compound, space group, system, method, remark, result
Ga5Al2Sb7, "P1, no. 1", "point defect Si_Ga (site 1 of 3), 1-in-10 replacement", PET-OMat-S (machine-learned potential), -, substitution energy 1.01 eV
BaCoP2O7, "P-1, no. 2", "point defect Sb_P (site 2 of 2), 1-in-8 replacement", r²SCAN+rVV10, -, net spin moment of the cell 12 μB; largest spin moment on one atom 2.639 μB
Fe5Co6Si, "Immm, no. 71", -, PBEsol, -, bulk modulus 216 GPa
InHS, "P-1, no. 2", "point defect Li_i[0], 24-atom supercell, elemental reference states", PBEsol+D3, doubtful: it includes the strain energy of another functional's geometry, formation energy -0.83 eV